First-principles data

uncovered (111) face of iridium, surface Ir atom (bonded to H and 9 Ir, and to C and B of the adsorbate; 0.1 Å above the adsorbate-free surface's top heavy atom; one of 3 alike) beside intact adsorbed BMe3, coverage 0.98 × 10¹⁴ cm⁻² by PBEsol ΔSCF on r2SCAN+rVV10 geometries (remark: its lab check passed, but had no case like this; at best metastable, as a reacted form is lower) => Ir 4f7/2 binding energy (referenced to the Fermi level, calibrated to one measured line) 60.64 eV, Ir 4f7/2 core-level shift with respect to the substrate line -0.17 eV